| Compound | System | Theory | Remark | Last normal stress before it first gives way [GPa] |
|---|---|---|---|---|
| Σ7 (321)[1̄11] symmetric tilt boundary in fcc Au doped substitutionally with K | one K atom per 0.32 nm² of boundary, pulled along its normal at 0 K with the lateral lattice held, 44-site bicrystal 5.1 Å across at its narrowest with boundaries 12 Å apart | DFT-PBEsol | not checked against measurements | 2.5 |